First-principles data

fluorinated monoclinic HfO2(-111), with 18.3 F per nm², ligand transfer F* + TiCl4 → Cl* + TiFCl3, which hands Cl to a top Hf atom (originally bonded to 5 F and 3 O; already with 2 Cl in place of as many F; already 2.8 Å from its original site), 1.31 nm² cell by r2SCAN+rVV10 (remark: this method missed its lab check on barriers; a higher saddle may lie on the way; a ligand has nearly transferred in the adsorbed state; a lower path may exist; the barrier may be largely the molecule's release from another site; the starting surface has a lower form; the surface is metastable, as it has a lower form) -> ΔE‡ relative to the adsorbed state 1.54 eV
Si₀.₅Ge₀.₅(100) with Si–Ge dimers carrying OH on Si and H on Ge, on alternate sides of the row, etch step (*GeH)(*Si)2Si(OH) + HF(g) → (*GeH)(*Si)SiF(OH) + *SiH (HF breaking the Si-Si back bond), r(Si–O) 1.66 Å, r(Si–Si) 2.35 and 2.37 Å, r(Si–Ge) 2.47 Å in the initial state, 1.22 nm² cell by HSE06-D3(BJ)//r2SCAN+rVV10 (remark: r2SCAN+rVV10 missed its lab check on barriers; one random arrangement of the alloy) -> ΔE‡ relative to the adsorbed state 1.88 eV, transition state energy with respect to the separated reactants 1.25 eV, transition-state energy relative to the final state, ETS − EFS 2.07 eV
(2×1) Si(100) with one fluorine atom chemisorbed on each atom of the surface dimers, etch step (*Si)2(*SiF)SiF + H2O(g) → (*Si)2SiF(OH) + *SiHF (H2O breaking the Si-Si dimer bond), simulation box with 1.18 nm² in-plane area by HSE06-D3(BJ)//r2SCAN+rVV10 with a ωB97M-V cluster correction (remark: r2SCAN+rVV10 missed its lab check on barriers) -> intrinsic activation barrier (referenced to the adsorbed reactants) 1.22 eV
OH-terminated α-quartz SiO₂(0001) (geminal silanols, 9.7 OH/nm²), etch step (*O)SiCl3 + HCl(g) → *OH + SiCl4(g) (HCl breaking the last Si-O back bond; once the site has reacted with 1 HCl), simulation box with 1.44 nm² in-plane area by HSE06-D3(BJ)//r2SCAN+rVV10 (remark: r2SCAN+rVV10 missed its lab check on barriers; a higher saddle may lie on the way) -> intrinsic activation barrier (referenced to the adsorbed reactants) 2.27 eV, TS energy relative to isolated reactants 1.92 eV, backward barrier from the surface-bound products 2.43 eV